Computed values

| formula | space group | system | theory | remark | result | observed |
|---|---|---|---|---|---|---|
| CdSnAsSb | I212121 | neutral Sb interstitial, 32-atom cell | PBEsol | - | calculated ε(lowest unoccupied) − ε(highest occupied) 0.000 eV | - |
| Al6P4AsSb | Pm | neutral P vacancy (site 2 of 4), 48-atom cell | PBEsol | - | calculated ε(lowest unoccupied) − ε(highest occupied) 0.154 eV | - |
| niobium titanium molybdenum sulfide NbTi2Mo2S10 | Cm | - | HSE06+D3(BJ) | - | calculated bandgap 0.0 eV | - |
| In3AlP3Sb | Cm | neutral P(Al) defect, supercell size: 32 atoms | DD-RSH-CAM | - | calculated largest eigenvalue gap in the neighborhood of the Fermi level 0.400 eV; calculated ε(lowest unoccupied) − ε(highest occupied) 0.400 eV | - |
| V12AuGa3 | Pmmm | - | HISS | - | density of states within about 0.4 eV of the Fermi energy 0.725 states/eV per atom | - |
| niobium rhodium arsenide NbRhAs2 | Pnma | (100) surface plane, slab thickness = 8.5 Å | r2SCAN | - | mean distance to the closest neighbouring atom 2.470 Å; film thickness measured between the outermost atomic centers 7.612 Å; minimum distance between any two atoms 2.358 Å | - |
| calcium hydride iodide (CaHI) | P4/nmm | - | HSE06+D3 | - | calculated bandgap 4.4 eV | - |
| strontium magnesium indium germanide SrMg2InGe | I4mm | - | LDA | doubtful: it includes the strain energy of another functional's geometry | heat of formation -0.4 eV per atom | - |
| scandium vanadium chromium oxide ScVCr2O6 | R3 | Mg(Cr) defect (site 1 of 2), 1/8 substitution | r2SCAN+rVV10 | doubtful: it includes the strain energy of another functional's geometry | substitution energy -1.7 eV | - |
| vanadium silicide V5Si | Cmmm | (100) surface plane, slab thickness = 8.1 Å | SevenNet-0 (machine-learned potential) | - | surface energy 2.4 J/m^2 | - |
| scandium nickel silicide Sc2Ni6Si | C2/m | (001) surface plane, slab thickness = 10.7 Å | r2SCAN | - | mean distance to the closest neighbouring atom 2.343 Å; film thickness measured between the outermost atomic centers 8.747 Å; minimum distance between any two atoms 2.220 Å | - |
| zinc oxide (ZnO) | - | Be(Zn) defect, 1/18 substitution | optPBE-vdW | - | substitution energy -2.2 eV | - |
| Cu2InBi2Se2O4 | I4/mmm | W substituting for Bi, 1 in 8 | r2SCAN+rVV10 | - | substitution energy -0.2 eV | - |
| Mg2Zn3S3Te2 | R3m | neutral V(S) defect (site 1 of 3), supercell size: 30 atoms | HSE06 | - | mean radial shift ⟨Δr⟩ of the defect's first neighbours (negative if inward) -0.249 Å; maximum atomic displacement in the host lattice 0.690 Å | - |
| Mg-Zn-Al compound Mg6ZnAl | C2/m | Li(Zn) defect, 1/4 substitution | HSE06 | doubtful: it includes the strain energy of another functional's geometry | substitution energy -0.2 eV | - |
| Ir5RhAl6 | Cmmm | - | PBEsol | without LO-TO splitting | highest phonon wavenumber at q = 0 (without LO–TO splitting) 437 cm⁻¹ | - |
| titanium bismuth oxide TiBiO4 | Cmcm | - | SevenNet-0 (machine-learned potential) | - | highest zone-center phonon frequency of the computed cell 820.6 cm⁻¹ | - |
| titanium tantalum vanadium oxide TiTaV2O6 | R3 | - | PBEsol | - | density of states within about 0.4 eV of the Fermi energy 0.479 states/eV per atom; DOS spin polarization near E_F 34.31 %; largest atomic spin magnetic moment 1.378 μB | - |
| (11-20)-oriented Ti4SnPN2 surface | P-6m2 | slab thickness = 6.2 Å | rev-vdW-DF2 | - | density of states within about 0.2 eV of the Fermi energy 0.563 states/eV per atom | - |
| Mg-In-Ga compound Mg3In2Ga | Cmmm | - | r2SCAN+SOC | doubtful: it includes the strain energy of another functional's geometry | heat of formation -0.1 eV per atom | - |
| TaNb3O8F4 | Pmm2 | - | HSE06 | - | heat of formation -3.0 eV per atom | - |
| Ti-Mo-Bi compound Ti4MoBi | C2/m | - | MACE-MPA-0 (machine-learned potential) | - | heat of formation -0.1 eV per atom | - |
| La-Pt compound LaPt | Fm-3m | (110) surface plane, slab thickness = 12.6 Å | HSE06 | - | density of states within about 0.2 eV of the Fermi energy 0.499 states/eV per atom | - |
| (100)-oriented Ga3Al2As2Sb3 surface | I-4m2 | slab thickness = 8.4 Å | HSE06 | doubtful: the cells may differ in a second way, such as a distortion that only some of them made, so their differences needn't come from the stated change | surface energy 0.6 J/m^2 | - |
| hafnium molybdenum germanide HfMoGe | Pnma | (100) surface plane, slab thickness = 3.5 Å | HSE06 | doubtful: it includes the strain energy of another functional's geometry | surface energy 2.7 J/m^2 | - |
| B1 zirconium carbide | - | Mn(Zr) defect, 1/16 substitution | r2SCAN | - | substitution energy 3.7 eV | - |
| tetragonal BiOBr | P4/nmm | sheet, 3 layers | mTASK | - | ionisation energy 7.6 eV | BiOBr (P4/nmm): ionisation energy 5.94 eV (as-prepared powder, UPS) |
| Zr3ZnO | Cmcm | - | r2SCAN | - | density of states within about 0.4 eV of the Fermi energy 0.630 states/eV per atom; arithmetic mean of the Voigt and Reuss shear moduli 82.76 GPa; VRH Young's modulus 208.2 GPa; Poisson's ratio (Voigt–Reuss–Hill average) 0.258; polycrystalline P-wave velocity 6.034 km/s; transverse elastic wave velocity in the polycrystal 3.447 km/s | - |
| (100)-oriented B2NP surface | Pmn2_1 | slab thickness = 12.9 Å | PBEsol | - | calculated E_g^dir 1.351 eV | - |
| Ta6C5 | C2/m | - | r2SCAN | - | density of states within about 0.4 eV of the Fermi energy 0.304 states/eV per atom | - |
| ruthenium nickel silicide Ru2Ni3Si5 | Cmmm | - | PBEsol | - | V/N 12 Å³ per atom | - |
| strontium selenite (SrSeO3) | Pnma | (100) surface plane, slab thickness = 12.5 Å | vdW-DF-cx | doubtful: it includes the strain energy of another functional's geometry | surface energy 0.5 J/m^2 | - |